First-principles data

With rev-vdW-DF2, we obtain for cyclo[CCH(O)CCHCHCH]* → CCHCHCHCCHO* on Mo(111) (remark: not checked against measurements) a reaction energy at infinite separation of the adsorbed species of -0.42 eV. Calculations on the elementary step COOH* + * → CO* + OH* on Ru(10-11) with optB88-vdW//rev-vdW-DF2 (remark: not checked against measurements) yield a reaction energy at infinite separation of the adsorbed species of -0.99 eV.